DFT results

Au substituting for Rh (site 1 of 2) in Ti6Rh7Al16 (Fm-3m) (1 in 7) was studied in r²SCAN+rVV10, where its energy of substitution equals 1.0 eV.
A neutral vacant oxygen site (VO) (next to 1 Cr and 2 Pd) in a sheet of CrPd2O6 (chromium palladium oxide) (27-atom cell) was studied in HSE, where its calculated maximum bandgap in the neighbourhood of the Fermi energy equals 1.446 eV, its calculated gap between the highest occupied and lowest unoccupied levels equals 1.446 eV, its net spin magnetic moment per cell equals 6 μ_B and its max. atomic spin moment m_s equals 1.895 μ_B.